| compound | space group | functional | remark | result |
|---|---|---|---|---|
| trigonal Mn2CsGeCl8 | P-3, no. 147 | r²SCAN+U+rVV10 shifted to the HSE06 gap | - | real part of the refractive index at 589 nm with the electric field perpendicular to c 2.12; RI at 589 nm (along c) 2.57 |
| monoclinic NpCu2Li2Te4 | C2/m, no. 12 | r²SCAN+rVV10 | - | mean atoms-in-molecules (AIM) basin volume for Li 4.3 Å³; mean atoms-in-molecules (AIM) basin volume for Cu 15.2 Å³; mean atoms-in-molecules (AIM) basin volume for Np 22.0 Å³; mean atoms-in-molecules (AIM) basin volume for Te 41.8 Å³ |
| Ca2Pd2Cd | Immm | r2SCAN meta-GGA | - | resistivity–mean free path product along the worst axis 18.9 ×10⁻¹⁶ Ω m² |
| Mn2FeAlC | P4/mmm | r2SCAN meta-GGA | - | bulk elastic modulus 137 GPa |
| Ti6SiBi2 | P-62m | r2SCAN meta-GGA | - | Drude plasma energy ħΩ_p 1.25 eV; RMS Fermi velocity 1.36 ×10⁵ m/s; ρ0 × λ 50.1 ×10⁻¹⁶ Ω m²; ωp,min 1.21 eV; highest plasma frequency ωp in any direction 1.32 eV; best-axis ρλ 44.0 ×10⁻¹⁶ Ω m² |
| α-V2CoO6 | C2/m, no. 12 | r²SCAN+U | - | EFG Vzz (Co) 8.57 ×10²¹ V/m²; quadrupole asymmetry parameter for cobalt 0.60; magnitude of e²qQ/h at the Co site 87.0 MHz; highest-frequency Co NQR line 17.9 MHz; EFG Vzz (V) 5.57 ×10²¹ V/m²; quadrupole asymmetry parameter for vanadium 0.45 |
| MgSi | P-1 | r2SCAN meta-GGA | - | calculated band gap 0.00 eV |
| orthorhombic NiTb3Ge2 | Pnma, no. 62 | r2SCAN meta-GGA | 4f moments left out | logarithmic volume derivative of the magnetic moment 0.20; K 80.3 GPa |